First-principles data

* Ti5Ru6As, (001)-oriented film, about 13 Å thick (on the ordered crystal's own axes): PBEsol work function 4.66 eV
* CaCu3Se3 (R-3), calcium-site lead (Pb_{Ca}), 1 in 4: r2SCAN density of states within about 0.4 eV of the Fermi level 0.591 states/eV per atom